Calculated properties

Calculations on ordered In0.5Al0.5S (space group Cc) with DFT (LDA) yield a hole mass (harmonic mean over directions) of 0.487 m_e.

Calculations on Hf3TiRh4P4 (space group P-43m) with DFT (PBEsol) yield a hole mass (harmonic mean over directions) of 0.388 m_e, a shear modulus (Hill average) of 60.73 GPa, a Young's modulus (Hill average) of 163.9 GPa, an elastic constant C11 of 237.1 GPa and an elastic constant C12 of 154.0 GPa.